Calculated properties

With HSE06 hybrid DFT, we obtain for the point defect Liᵢ in LiBaAs (space group P6̄m2) (remark: further charges may be stable) a transition level above valence band (+1/0) of 0.95 eV and a transition level below conduction band (+1/0) of 0.27 eV. Calculations on the (100) surface of Ga2TiO5 (space group Cmcm) (ending in Ga2TiO5 over Ga2TiO5) with r2SCAN meta-GGA yield a surface energy of 1.18 J/m². Calculations on Co on Sn's site in Cu2HgSnTe4 (space group I-42m) with r2SCAN+rVV10 with HSE06 band edges yield a transition level above valence band (-1/-2) of 0.35 eV and a transition level below conduction band (-1/-2) of 0.04 eV. With r2SCAN meta-GGA, we obtain for YbAl₂Ge₂(101̄0) surface (space group P3̄m1) (terminated by a half-occupied layer of Yb, with AlGe beneath) a tensile surface stress averaged over directions of -0.1 N/m.